DFT results

cubic perovskite MoPbO3 | WC | electronic density of states near the Fermi level (within about 0.4 eV) 0.464 states/eV per atom
cubic GeTe (space group Fm-3m) | optB88-vdW (remark: doubtful: it includes the strain energy of another functional's geometry) | E_form -0.1 eV/atom [measured: GeTe (R3m): formation enthalpy = -0.169 eV/atom (298 K)]
hexagonal Mo-Al compound MoAl5 (space group P6322) | SCAN+rVV10 | calculated energy gap 0.0 eV
Al3GaO6 (space group Pc), -1% uniaxial strain along [010] | r²SCAN | wavenumber of the lowest-lying optical phonon at the Brillouin zone centre (negative if imaginary) 173.5 cm-1 | mean electronic dielectric constant ε_∞ 3.427 | direction-averaged n(0) 1.851